{"formula": "Dy2CuGa", "sg": "P4/mmm", "xc": "LDA+U", "remark": "not the ground state", "density of electronic states g(E) within roughly 0.2 eV on either side of the Fermi level [states/eV per atom]": 0.853, "mean carrier speed at the Fermi energy [10⁵ m/s]": 2.742, "spin polarization near the Fermi level [%]": 11.82, "largest local spin magnetic moment μ_spin [μB]": 5.015}
{"formula": "IrSi", "sg": "P21/c", "case": "(010) surface, 6.8 Å film", "xc": "HISS", "density of electronic states g(E) within roughly 0.2 eV on either side of the Fermi level [states/eV per atom]": 0.195}
{"formula": "ordered GaP0.5Sb0.5", "sg": "C2/m", "case": "(010) surface plane, film 7.3 angstroms in thickness", "xc": "DFT-r2SCAN", "remark": "doubtful", "density of electronic states g(E) within roughly 0.2 eV on either side of the Fermi level [states/eV per atom]": 0.385}
{"formula": "SrIr2As2", "sg": "I4/mmm", "xc": "TM", "density of electronic states g(E) within roughly 0.2 eV on either side of the Fermi level [states/eV per atom]": 0.418}
{"formula": "VCo4Al5", "sg": "P4/mmm", "xc": "DFT (LDA)", "density of electronic states g(E) within roughly 0.2 eV on either side of the Fermi level [states/eV per atom]": 0.500}
{"formula": "IrPt4Pd3", "sg": "I4/mmm", "xc": "BEEF-vdW", "density of electronic states g(E) within roughly 0.2 eV on either side of the Fermi level [states/eV per atom]": 1.572}
{"formula": "BaPd2InGe", "sg": "P4/nmm", "case": "(100) surface, 9.0 Å film", "xc": "HSEsol", "remark": "doubtful", "density of electronic states g(E) within roughly 0.2 eV on either side of the Fermi level [states/eV per atom]": 0.609}
{"formula": "HfAu5", "sg": "C2/m", "case": "(010) surface plane, film 7.9 angstroms in thickness", "xc": "DFT-HSE06", "remark": "doubtful", "density of electronic states g(E) within roughly 0.2 eV on either side of the Fermi level [states/eV per atom]": 0.332}
{"formula": "Ir2AuZn3", "sg": "P4/mmm", "case": "(110) surface, 8.7 Å film", "xc": "r²SCAN+SOC", "density of electronic states g(E) within roughly 0.2 eV on either side of the Fermi level [states/eV per atom]": 0.523}
{"formula": "Ta2VC2", "sg": "R-3m", "case": "(11-20) surface plane, film 6.1 angstroms in thickness", "xc": "HISS+SOC", "density of electronic states g(E) within roughly 0.2 eV on either side of the Fermi level [states/eV per atom]": 0.359}
{"formula": "Pt", "case": "(111) film, about 9 Å thick, with Co for the outermost Pt", "xc": "WC", "density of electronic states g(E) within roughly 0.2 eV on either side of the Fermi level [states/eV per atom]": 1.381, "spin polarization near the Fermi level [%]": -71.74, "largest local spin magnetic moment μ_spin [μB]": 2.032}
{"formula": "YSc2Sb3", "case": "(100) slab, ~8 Å thick ({110} of the parent cubic lattice)", "xc": "HISS", "density of electronic states g(E) within roughly 0.2 eV on either side of the Fermi level [states/eV per atom]": 0.087}
{"formula": "Ba2MgAu", "case": "(110) film, about 8 Å thick (on the ordered crystal's own axes), with Ag for the outermost Au", "xc": "DFT (LDA)", "density of electronic states g(E) within roughly 0.2 eV on either side of the Fermi level [states/eV per atom]": 1.124}
{"formula": "TaMo2S3Se3", "sg": "Cm", "xc": "rVV10", "density of electronic states g(E) within roughly 0.2 eV on either side of the Fermi level [states/eV per atom]": 0.380}
{"formula": "Ta3Nb4", "sg": "I4/mmm", "case": "(110) surface plane, film 4.6 angstroms in thickness", "xc": "DFT-PBEsol", "remark": "doubtful", "density of electronic states g(E) within roughly 0.2 eV on either side of the Fermi level [states/eV per atom]": 1.413}
{"formula": "Ti2GaGe3", "case": "(010) slab, about 11 Å thick, orientation given in the ordered crystal's axes, with zirconium in place of the outermost titanium", "xc": "DFT-r2SCAN", "density of electronic states g(E) within roughly 0.2 eV on either side of the Fermi level [states/eV per atom]": 0.531}